{"compound": "N-substituted InAs (F-43m, As-site dopant fraction 6.25%, dopant concentration 1.1×10²¹ cm⁻³)", "system": "periodically arranged neutral impurities, cell dimensions from r2SCAN+rVV10 for the undoped crystal, no spin-orbit interaction", "method": "TASK on r2SCAN geometries", "remark": "not checked against measurements", "impurity scattering potential for electrons (rms matrix element times cell volume) at q = 1.03 Å⁻¹ and 1.19 eV from the conduction band edge [eV Å³]": 130}
{"compound": "hydrogen interstitial (H_i) in a-In-Ga-Mg-O with In:Ga:Mg = 1:1:1", "system": "site mean", "method": "HSE06 (relaxed in HSE06)", "remark": "a learned potential made the glass; not checked against measurements; some of its traps are shallow in r2SCAN, and may ionise in a larger cell", "energy of a hydroxyl with two nearby trapped electrons relative to the hydride in charge state -1 [eV]": -0.51}
{"compound": "InF3(01-12) slab", "system": "reaction In(acnac)2* + F* → In vacancy + InF(acnac)2(g) (acnac = 4-iminopent-2-en-2-olate) at a top In atom (originally bonded to 6 F), lateral cell area of 1.17 nm²", "method": "rev-vdW-DF2//r2SCAN+rVV10", "remark": "not checked against measurements; a state may be metastable; crowded by its periodic images", "energy to desorb the etch product [eV]": 3.74}
{"compound": "NiSi2", "system": "(375) slab, CaF₂ structure, non-reconstructed, cut off-axis from (111), complete Si–Ni–Si sandwich atop each terrace, step-edge termination with the next-to-lowest PBEsol energy midway between the Si-rich and Ni-rich limits, fewest neighbors on Si (5), no excess of either element", "method": "r2SCAN+rVV10 on rescaled PBEsol geometries", "remark": "not checked against measurements", "E_vac − EF [eV]": 4.92}